compound  symmetry  method  formation enthalpy [eV atom⁻¹]
B3AlP4  P-4m2  MACE-MPA-0 (machine-learned potential)  -0.30
Fe3Pt4Ni5  Pmmm  MACE-MPA-0 (machine-learned potential)  -0.19
Ru2Ni  P-62m  TPSS  0.12
Al2B2N3As  P3m1  PET-OMat-S (machine-learned potential)  -0.65